Computed values

Calculations on AgSbOS [Pbcm, no. 57] with r2SCAN yield a field gradient Vzz (Ag) of -11.8 ×10²¹ V/m², a field gradient's asymmetry (Ag) of 0.91, a field gradient Vzz (O) of -8.27 ×10²¹ V/m², a field gradient's asymmetry (O) of 0.63, a quadrupole coupling size (O) of 5.12 MHz and a highest NQR line (O) of 1.44 MHz. Calculations on LiCaTa2O6F [Imma] with r2SCAN yield a field gradient Vzz (Li) of -0.093 ×10²¹ V/m², a field gradient's asymmetry (Li) of 0.21, a quadrupole coupling size (Li) of 0.090 MHz, a highest NQR line (Li) of 0.045 MHz, a field gradient Vzz (Ca) of -2.28 ×10²¹ V/m² and a field gradient's asymmetry (Ca) of 0.21.